First-principles data

## HfO2 (amorphous, bare surface), surface O atom (bonded to H and 2 Hf; 0.5 Å below the adsorbate-free surface's top heavy atom) beside reacted HCl (split into Cl (on Hf) and H (on O)), adsorption density 0.84 nm⁻²
PBEsol ΔSCF on r2SCAN+rVV10 geometries results
remark: its lab check passed, but had no case like this; one small patch, and a learned potential made the glass; other products may be lower
O 1s BE (vs. E_vac of the adsorbate-free surface, one-point calibration to experiment): 537.26 eV
O 1s chemical shift referenced to the substrate's own O 1s line: 1.48 eV

## alpha-quartz silicon(IV) oxide in P3221, No. 154, P_Si-V_Si pair, μ_tot(q = +1) = 2 μB, μ_tot(q = 0) = 1 μB
HISS results
mass-weighted atomic displacement between the relaxed +1 and 0 charge states: 8.38 amu^½ Å
maximum atomic displacement between charge states +1 and 0: 1.20 Å